Simulation summary

Crystal; Symmetry; System; Method; Nearest-neighbour Si–Te distance, charge state +2 [Å]
rhombohedral Sb₂Te₃; R3̄m, rhombohedral; interstitial Si (Siᵢ); r2SCAN+rVV10; 2.54